At the PET-OMat-S (machine-learned potential) level, MgO4Zn3 (No. 25) (-2% biaxial strain parallel to (001)) shows an E_strain of 3.544 meV atom⁻¹ and a direction-averaged in-plane stress σ_ip (positive for tension) of -2.346 GPa.
According to DFT-PBE, BrClLi6O2 (No. 123) (+3.6% uniaxial deformation along [001], cell otherwise fixed) has an E_strain of 3.392 meV atom⁻¹ and a stress along the uniaxial loading direction (positive for tension) of 2.668 GPa.
At the DFT-PBE level, GeSb2Te4 (R-3m) (+1.5% biaxial strain in the (10-10) plane, other dimensions held) shows an E_strain of 4.213 meV atom⁻¹ and a direction-averaged in-plane stress σ_ip (positive for tension) of 1.462 GPa.
At the PBE+D3(BJ) level, NbW3S2Se6 (Cm) (-0.8% biaxial strain in the (001) plane) shows an E_strain of 1.137 meV atom⁻¹ and a direction-averaged in-plane stress σ_ip (positive for tension) of -1.145 GPa.
At the MACE-MPA-0 (machine-learned potential) level, Ge2PbSn (No. 115) ((110) biaxial strain, ε_∥ = -1.5%, ε_⊥ = 0) shows an E_strain of 3.580 meV atom⁻¹ and a direction-averaged in-plane stress σ_ip (positive for tension) of -1.343 GPa.
At the r2SCAN+D3(BJ) level, nevskite (BiSe) (P-3m1) (+1% biaxial strain in the (0001) plane, other dimensions held) shows an E_strain of 1.910 meV atom⁻¹ and a direction-averaged in-plane stress σ_ip (positive for tension) of 1.052 GPa.
At the DFT-PBE level, InN4Sc3 (No. 215) (-1% biaxial strain parallel to (111)) shows an E_strain of 2.412 meV atom⁻¹ and a direction-averaged in-plane stress σ_ip (positive for tension) of -2.474 GPa.
According to r2SCAN+D4, As4Ga8NP3 (No. 160) (+1.5% biaxial strain parallel to (0001)) has an E_strain of 5.366 meV atom⁻¹ and a direction-averaged in-plane stress σ_ip (positive for tension) of 2.799 GPa.
According to DFT-PBEsol, O6SnSr2Zr (No. 87) (-2.4% biaxial strain parallel to (100)) (remark: doubtful) has an E_strain of 16.66 meV atom⁻¹.
According to GFN1-xTB (tight binding), 4H-Ge (+2% biaxial strain parallel to (0001)) has an E_strain of 8.142 meV atom⁻¹ and a direction-averaged in-plane stress σ_ip (positive for tension) of 2.570 GPa.
At the PET-MAD-S 1.6 (machine-learned potential) level, NbS2Se2Tl3 (No. 42) ((001) biaxial strain, ε_∥ = -3.6%, ε_⊥ = 0) shows an E_strain of 14.16 meV atom⁻¹ and a direction-averaged in-plane stress σ_ip (positive for tension) of -2.257 GPa.
At the DFT-PBEsol level, NiRuSi2 (No. 4) (-2.4% biaxial strain parallel to (001)) (remark: doubtful) shows an E_strain of 17.52 meV atom⁻¹.
At the PET-OMat-S (machine-learned potential) level, CdTe2Zn (No. 160) (shear strain of +1.2% between the [1-100] and [0001] directions) shows an E_strain of 0.210 meV atom⁻¹ and a shear stress component of 0.172 GPa.
At the DFT-PBEsol level, CoNi4Si10 (I4/m) (-1% biaxial strain in the (001) plane) (remark: doubtful) shows an E_strain of 1.846 meV atom⁻¹.
At the PET-OMat-S (machine-learned potential) level, AgCl5Na4 (No. 71) (-0.5% uniaxial deformation along [010]) shows an E_strain of 0.069 meV atom⁻¹ and a stress along the uniaxial loading direction (positive for tension) of -0.199 GPa.
According to Stillinger-Weber (force field), Cd6SeSTe4 (P3) (+2.4% uniaxial strain along [1-100], other dimensions held) has an E_strain of 4.348 meV atom⁻¹ and a stress along the uniaxial loading direction (positive for tension) of 1.839 GPa.
According to MACE-MPA-0 (machine-learned potential), Ge2STe (No. 8) (-1.5% biaxial strain parallel to (100)) has an E_strain of 2.335 meV atom⁻¹ and a direction-averaged in-plane stress σ_ip (positive for tension) of -0.987 GPa.
At the PET-MAD-S 1.6 (machine-learned potential) level, Zr3Mo3Bi2 (R32) (-2% biaxial strain in the (0001) plane) shows an E_strain of 13.36 meV atom⁻¹ and a direction-averaged in-plane stress σ_ip (positive for tension) of -5.761 GPa.
At the SevenNet-l3i5 (machine-learned potential) level, N2Zr3 (No. 167) (-0.5% biaxial strain parallel to (10-10)) shows an E_strain of 0.661 meV atom⁻¹ and a direction-averaged in-plane stress σ_ip (positive for tension) of -1.438 GPa.
According to MACE-MPA-0 (machine-learned potential), BiO4V (No. 125) (+1% biaxial strain parallel to (001)) has an E_strain of 1.210 meV atom⁻¹ and a direction-averaged in-plane stress σ_ip (positive for tension) of 1.479 GPa.
According to MEAM (force field), Ni7Pd (No. 10) (+3% biaxial strain parallel to (001)) has an E_strain of 21.50 meV atom⁻¹ and a direction-averaged in-plane stress σ_ip (positive for tension) of 9.134 GPa.
At the MACE-MPA-0 (machine-learned potential) level, InGaAl2N4 (P-42m) (+1.5% biaxial strain in the (100) plane) shows an E_strain of 3.853 meV atom⁻¹ and a direction-averaged in-plane stress σ_ip (positive for tension) of 3.351 GPa.
According to DFT-r2SCAN, Fe2S3 (No. 167) (+3% uniaxial deformation along [0001]) has an E_strain of 6.832 meV atom⁻¹ and a stress along the uniaxial loading direction (positive for tension) of 4.781 GPa.
According to DFT (LDA), rock salt AgCl (+1% biaxial strain parallel to (001)) has an E_strain of 0.925 meV atom⁻¹ and a direction-averaged in-plane stress σ_ip (positive for tension) of 0.824 GPa.
According to DFT-PBE, CoFe2Ni (No. 123) (-0.75% uniaxial deformation along [100]) (remark: doubtful: it includes the strain energy of another functional's geometry) has an E_strain of 1.868 meV atom⁻¹.
According to LAK, Co6Ge5SiZr (No. 183) (+1.5% biaxial strain parallel to (0001)) has an E_strain of 5.839 meV atom⁻¹ and a direction-averaged in-plane stress σ_ip (positive for tension) of 4.471 GPa.
At the SevenNet-0 (machine-learned potential) level, FeCoF4 (Cmmm) (-2.4% uniaxial strain along [010]) shows an E_strain of 2.202 meV atom⁻¹ and a stress along the uniaxial loading direction (positive for tension) of -2.394 GPa.
At the LAK level, Ca2O6SiTi (No. 123) (+0.5% uniaxial deformation along [110]) shows an E_strain of 0.240 meV atom⁻¹ and a stress along the uniaxial loading direction (positive for tension) of 1.699 GPa.
At the DFT-r2SCAN level, Cd2SeTe (No. 31) (shear strain of +2.25% between the [001] and [100] directions) shows an E_strain of 0.613 meV atom⁻¹ and a shear stress component of 0.270 GPa.
According to PET-OMat-S (machine-learned potential), Co3Ga3MnPb (No. 146) (-1% biaxial strain parallel to (0001)) (remark: doubtful: it relaxed to a cell whose proportions differ from the given one's by over 8%) has an E_strain of 1.101 meV atom⁻¹ and a direction-averaged in-plane stress σ_ip (positive for tension) of -1.024 GPa.
At the PET-OMAD-S (machine-learned potential) level, Ge5N8Si (No. 6) (+2.4% uniaxial deformation along [010], cell otherwise fixed) shows an E_strain of 8.718 meV atom⁻¹ and a stress along the uniaxial loading direction (positive for tension) of 9.401 GPa.
At the PET-MAD-S 1.6+D3(BJ) (machine-learned potential) level, Cd2S2SeZn (No. 44) (-1.2% uniaxial deformation along [010]) shows an E_strain of 0.574 meV atom⁻¹ and a stress along the uniaxial loading direction (positive for tension) of -0.662 GPa.